First-principles data

We ran DFT (PBE) on a neutral missing Ga atom (v_Ga) (4-fold site) in gallium oxide (Ga2O3) (P-1, triclinic) (supercell of 30 atoms) and found that its average outward relaxation of the first-neighbor shell around the defect is 0.075 Å and its max. displacement of host atoms is 0.162 Å.
We ran MACE-MPA-0 (machine-learned potential) on Al2CaSi2(11-20) surface (P-3m1, trigonal) (4.2 Å thick) and found that its surface energy γ is 0.92 J m⁻².
When GaTi2(10-10) surface (P63/mmc, hexagonal) (7.7 Å thick) is calculated with DFT (PBEsol), the average DOS within approximately ±0.2 eV of the Fermi level is 1.606 states/eV per atom.
We ran DFT (PBEsol) on a neutral missing Si atom (v_Si) (next to 4 Ni, 2 Pt and 2 Si) in Ni2Pt2GeSi3 (Pm, monoclinic) (32-atom cell, chemical potentials of the pure elements) and found that its E_f is 1.80 eV.
When a neutral missing Cs atom (v_Cs) in cesium silver indium chloride double perovskite (supercell of 30 atoms) is calculated with vdW-DF, the calculated largest E_g near the Fermi energy is 1.113 eV and the calculated energy gap between occupied and unoccupied states is 0.000 eV.
When TiMo2WSe8 (P-6m2, hexagonal) is calculated with PBE+D3(BJ), the unit cell dimension a is 3.316 Å and the unit cell dimension c is 25.25 Å.
We ran DFT (PBEsol) on the (100) surface of HfTiO4 (Pmn21) (7.8 Å film) and found that its surface energy γ is 0.53 J m⁻².
When WGeSi(100) surface (I4mm, tetragonal) (9.8 Å thick) is calculated with optB86b-vdW, the average DOS within approximately ±0.2 eV of the Fermi level is 0.562 states/eV per atom.